r2SCAN+D3(BJ) run on AuBaO2 (space group P63/mmc), substitutional F impurity at the O site, 1/16 substitution finished: density of states within about 0.4 eV of the Fermi energy = 1.043 states/eV per atom
DFT (PBEsol) run on Co8V(110) slab (space group I4/mmm), 20.9 Å thick layer (remark: doubtful) finished: E_surf = 3.01 J/m^2
r2SCAN meta-GGA run on Ca3Cu7Zn2 (space group R-3m) finished: E_form = -0.15 eV per atom
optPBE-vdW run on ordered Mg0.75Zn0.25O (space group C2/c) finished: computed largest spacing between adjacent energy levels near the Fermi level = 3.500 eV, computed E_LUMO − E_HOMO = 3.500 eV
DFT (PBEsol) run on ZrIr2 (space group Fd-3m) finished: E_form = -0.69 eV per atom
MACE-MPA-0 (machine-learned potential) run on BaCaPdO3 (space group C2/c) (remark: doubtful: the cell and its end members may not have kept one structure) finished: ΔH_mix relative to Ba2PdO3 (Immm) and Ca2PdO3 (Immm) = 77.72 meV per atom
DFT (PBEsol) run on Cu4Au5 (space group I4/mmm) (remark: without LO-TO splitting) finished: top zone-centre optical mode = 181 cm⁻¹
DFT (PBEsol) run on CoCuAl (space group P21/m), (100) surface, 11.5 Å film finished: E_surf = 1.92 J/m^2
r2SCAN+D3(BJ)-ATM run on Li2KAs (space group R-3m), substitutional S impurity at the As site, 1/16 substitution (remark: doubtful) finished: total magnetic moment per cell = 0.000 Bohr magnetons, highest spin magnetic moment among all atomic sites = 0.000 Bohr magnetons
DFT (PBEsol) run on InYb (space group Pm-3m), neutral He interstitial, 32-atom supercell, referenced to the pure elements finished: ΔE_f = 1.64 eV
HSE06 hybrid DFT run on Co8W(001) slab (space group I4/mmm), 5.2 Å thick layer finished: computed E_g = 0.00 eV
HSE06 hybrid DFT run on Tl2HSBr(100) slab (space group P21/m), 6.0 Å thick layer finished: computed minimum direct band gap = 2.983 eV